First-principles data

1. molybdenum disilicide (MoSi₂), [33̄1]-oriented step edge on the (110) face, C11b structure, unreconstructed, monolayer-high step: RPBE on rescaled PBEsol geometries (remark: the same calculation in r2SCAN+rVV10 missed its lab check; not converged with the slab's thickness or the k-mesh) step energy per unit length normalized to that of the step along [11̄0] 2.71